DFT results

DFT (r2SCAN) gives Y2AlCoO6 in P-6m2 (remark: not the ground state) a magnetic moment per atom of 0.40 μB/atom.
MACE-MPA-0 (machine-learned potential) predicts that CdNa₂SiO₄ in C222₁ has a mean atomic volume of 14.8 Å^3/atom.
non-SCC DFTB (tight binding) predicts that w-BN ([11-20] axis strained uniaxially by +2%) has an E(ε) − E(0) of 5.044 meV per atom and a stress along the uniaxial loading direction (positive for tension) of 12.29 GPa.
DFT-PBE gives hexagonal close-packed Ni a mass per unit volume of 8.940 g/cc, an average nearest-neighbor distance of 2.482 angstrom, a unit-cell parameter a of 2.482 angstrom, a unit cell dimension c of 4.087 angstrom and an average distance from the Ni site to its 12 nearest neighbors of 2.489 angstrom. When it is measured, a = 2.5, c = 4.09 Å (hexagonal, condensed from nickel vapour). When Ni (Fm-3m) is measured, the density is 8.8 g/cm³.